| crystal | space group | case | functional | remark | result |
|---|---|---|---|---|---|
| (110) Co5GaAl4 surface | P4/mmm | thickness t = 8.0 Å | vdW-DF3-opt2 | - | electronic density of states near the Fermi level (within about 0.2 eV) 0.711 states/eV per atom |
| (001) Nb6WMo5 surface | Immm | thickness t = 13.6 Å | GGA-PBEsol | - | electronic density of states near the Fermi level (within about 0.2 eV) 0.842 states/eV per atom |
| (100) BaAuNiSn2 surface | P4/nmm | thickness t = 7.0 Å | r²SCAN | - | electronic density of states near the Fermi level (within about 0.2 eV) 0.627 states/eV per atom |
| Mn2Fe | C2/m | (100) surface, 8.6 Å film | r²SCAN | doubtful | electronic density of states near the Fermi level (within about 0.2 eV) 1.052 states/eV per atom; spin polarization P close to the Fermi level -11.27 %; maximum site-projected spin moment 3.594 μ_B |
| YNi2Sb2 | P4/nmm | (100) surface, 8.7 Å film | r2SCAN+rVV10 | - | electronic density of states near the Fermi level (within about 0.2 eV) 0.541 states/eV per atom |
| (010) La2Cu2O5 surface | Pbam | thickness t = 15.6 Å | GGA-PBEsol | - | electronic density of states near the Fermi level (within about 0.2 eV) 0.320 states/eV per atom |
| CeSbTe | P4/nmm | - | GGA-PBEsol | - | electronic density of states near the Fermi level (within about 0.2 eV) 3.368 states/eV per atom; spin polarization P close to the Fermi level 85.96 %; maximum site-projected spin moment 0.603 μ_B |
| Sn2Si3C4Ge | Imm2 | (010) surface, 6.9 Å film | HSE | - | electronic density of states near the Fermi level (within about 0.2 eV) 0.132 states/eV per atom |
| (11-20) BaGdO2 surface | R-3m | thickness t = 3.5 Å | MS1 | - | electronic density of states near the Fermi level (within about 0.2 eV) 0.259 states/eV per atom; spin polarization P close to the Fermi level 65.36 %; maximum site-projected spin moment 6.919 μ_B |
| (110) HfTiTaPd surface | P4mm | thickness t = 11.4 Å | r²SCAN | - | electronic density of states near the Fermi level (within about 0.2 eV) 1.053 states/eV per atom |
| RhPt2Al3 | - | slab model of the (110) surface, roughly 8 Å in thickness, outermost Al sites occupied by Ti | HSE | - | electronic density of states near the Fermi level (within about 0.2 eV) 0.271 states/eV per atom |
| SrAu2Ag2 | I4/mmm | (100) surface, 8.3 Å film | r²SCAN | doubtful | electronic density of states near the Fermi level (within about 0.2 eV) 0.420 states/eV per atom |